- GeSb4Te4 [#164]: r2SCAN+rVV10 theoretical band gap 0.00 eV
- Yb3O4Cl [P4/mmm]: DFT-r2SCAN volume 15.9 Å³ per atom
- ClH2Y [#63]: G0W0 with the Bethe-Salpeter equation (from r2SCAN) theoretical optical gap by G0W0 and the Bethe-Salpeter equation 3.95 eV, energy of the lowest direct exciton by G0W0 and the Bethe-Salpeter equation 3.95 eV, theoretical binding energy of the exciton that the optical gap counts 0.26 eV
- Ca2Cu2Se5Th [#12]: r2SCAN+rVV10 density 5.88 g/cm³, energy above competing phases 69 meV/atom, cohesive energy 4.79 eV/atom
- Sr2Co2O5 [I-42m]: r2SCAN+U density 5.07 g/cm³
- Cs2Al2O(PO4)2 [P-1]: DFT-r2SCAN energy of formation -2.79 eV per atom
- Co4ScSnTi2 [#139]: DFT-r2SCAN energy of formation -0.41 eV per atom
- BeMgSi [#194]: DFT-r2SCAN net moment 0.00 μB per atom